According to r²SCAN, bcc Mo(100) slab with one Ru adsorbate atom per surface supercell (surface area per cell: 159 Å²) (remark: the bare face reconstructs in this cell) has a mean interatomic distance of bonded Mo–Ru pairs linking added atoms and substrate of 2.58 Å.